Computed values

According to HSE06 ΔSCF, a Ga atom (bonded to 4 O at 1.79 to 1.95 Å; 2.2 Å from the defect's centre; 0.4 Å into the amorphous InGa3Zn2O8 from the interface) at an O vacancy with added 2 H (charge +4; 1.1 Å into the amorphous Al2O3 from the interface) in a stack of amorphous Al2O3 film on amorphous InGa3Zn2O8 (remark: atoms' shifts narrowly missed their lab check; one small model of the interface; includes a wider rearrangement of the stack; atoms move off their sites; the passivant doesn't stay bonded at the defect) has a Ga 2p chemical shift from the average binding energy in the bulk-like region of the amorphous InGa3Zn2O8 in the absence of the defect of 1.13 eV.